## MoSe2, P dopant on a Se site (PSe) in a sheet, 12.5% P
DFT (PBE) results
remark: doubtful: the moment doesn't fit the electron count, so bands are partly filled on this k-mesh
net spin magnetic moment per cell: 0.649 μ_B
highest spin magnetic moment among all atomic sites: 0.160 μ_B